First-principles data

La2Cu3Ga [Imm2]
functional: r2SCAN
mean Bader charge (La): 1.43 e
mean Bader charge (Cu): -0.72 e
mean Bader charge (Ga): -0.70 e